First-principles data

[r2SCAN+rVV10] α-cristobalite SiO2(101) with 4.9 single silanols per nm², surface O atom (bonded to H and Si, and to Hf of the adsorbate; 0.2 Å above the adsorbate-free surface's top heavy atom) beside intact adsorbed HfCl4, coverage 0.61 per nm²: r(O-H) = 0.97 Å, r(O-Si) = 1.66 Å, substrate–adsorbate bond distance d(O–Hf) = 2.29 Å
[r2SCAN+rVV10] hydroxyl-covered (0001) face of alpha-Al₂O₃ bearing 15.3 bridged OH groups per square nanometre, surface O atom (bonded to H and 2 Al, and to In of the adsorbate; donating 2 H bonds to O; level with the adsorbate-free surface's top heavy atom; one of 2 alike) beside intact adsorbed InCl3, coverage 0.73 per nm²: r(O-H) = 0.98 Å, shortest O-Al bond distance = 1.86 Å, longest O–Al bond length = 1.99 Å, substrate–adsorbate bond distance d(O–In) = 2.28 Å, H-to-acceptor separation in the shortest hydrogen bond donated to oxygen = 2.09 Å
[r2SCAN+rVV10] hydroxylated (-111) surface of monoclinic HfO₂ with 2.3 terminal and 2.3 bridging OH groups per nm², O atom (in H2HfO2; bonded to H and Hf, and to Hf of the surface) of the adsorbed product of the step O-H* + O-Hf(OH)3* → (O)2Hf(OH)2* + H2O (earlier: HfCl4 binds at O-H and loses Cl as HCl, then H2O replaces the grafted group's Cl with OH, releasing HCl (three times)), coverage 0.76 per nm² (remark: the product may have lower forms): r(O-H) = 0.97 Å, r(O-Hf) = 2.04 Å, r(O_ads–Hf_surf) = 2.30 Å, Δz above the uppermost heavy atom of the adsorbate-free surface = 0.6 Å